At the DFT-r2SCAN level, Mg on Si's site in 4H-SiC (P63mc) (in its lowest form at each charge) (remark: not checked against measurements) shows a relaxation volume (charge -2, Fermi level at the valence band top) of 8.0 Å³, a relaxation volume (charge -2, Fermi level at the conduction band bottom) of 7.2 Å³, a slope of the formation energy with tensile biaxial strain in the (001) plane (charge -2, Fermi level at the valence band top) of -156 meV/% and a slope of the formation energy with tensile strain under uniaxial stress along [100] (charge -2, Fermi level at the valence band top) of -62 meV/%.
According to DFT-r2SCAN, gold in an interstitial position in monoclinic hafnium oxide (P2_1/c) (at the lowest point of the migration energy curve) (remark: a rival form or path lies close; not checked against measurements) has a relaxation volume (charge +3, Fermi level at the valence band top) of 14.2 Å³ and a relaxation volume (charge +3, Fermi level at the conduction band bottom) of 16.8 Å³.